DFT-PBEsol gives Ba4HfSnO8 in Cmmm a calculated band gap of 3.44 eV.

DFT-PBEsol predicts that zhangpeishanite (BaFCl) has a static dielectric constant of 9.0.

PET-OMat-S (machine-learned potential) predicts that MgHg2Se2Te in Imm2 has a volume of 31.6 Å³/atom.

DFT-PBEsol gives MgCd3S2Se2 in Pm (remark: doubtful) a mean electronic relative permittivity of 6.235 and a long-wavelength refractive index (mean over directions) of 2.497.

MS2 predicts that Ti2PdN in P63/mmc has a volume of 12.6 Å³/atom.

rVV10 predicts that CH2As4 in Pm has a calculated band gap of 0.00 eV.

DFT-HSE06 gives CsLi2TeCl in I4mm a calculated band gap of 3.47 eV.

DFT-PBEsol predicts that Nb2WVC4 in P3m1 has a density of states within about 0.2 eV of the Fermi level of 0.742 states/eV per atom, a shear modulus (Hill average) of 140.5 GPa, a Young's modulus (Hill average) of 366.7 GPa, an elastic constant C11 of 527.1 GPa, an elastic constant C12 of 195.8 GPa and an elastic constant C13 of 158.3 GPa.

r²SCAN+rVV10 predicts that Ru5Ni in P-6m2 has a density of states within about 0.2 eV of the Fermi level of 0.909 states/eV per atom.

PET-OMat-S (machine-learned potential) predicts that Pt6In2N in Fm-3m has a volume of 16.0 Å³/atom.

DFT-HSE06 gives VCrC in P3m1 (remark: doubtful: the cells may be in different spin or electronic states, so their differences needn't come from the stated change) a volume of 9.9 Å³/atom.

DFT-HSE06 gives EuAg2Zn2 in I4/mmm (on the lattice of CaAg2Zn2) a lowest optical phonon at the zone centre (negative if imaginary) of 80.04 cm⁻¹.

PET-MAD-S 1.6 (machine-learned potential) predicts that Ga2B3As3Sb2 in Imm2 has a bulk modulus of 91 GPa.

optPBE-vdW gives Ni6Ge2Si in P-62m (remark: doubtful: it relaxed to a cell whose proportions differ from the given one's by over 8%) a density of states within about 0.2 eV of the Fermi level of 0.323 states/eV per atom.

PET-OMat-S (machine-learned potential) gives TaIrCu4 in F-43m a volume of 12.9 Å³/atom.

DFT-PBEsol predicts that CoSn in P21/m (remark: doubtful: it relaxed to a cell whose proportions differ from the given one's by over 8%; without LO-TO splitting) has a highest zone-center phonon of 273 cm-1.